Simulation summary

Formula, System, Functional, Highest spin moment of any atom [μ_B]
CrSiTe3, sheet, DFT-LDA, 3.104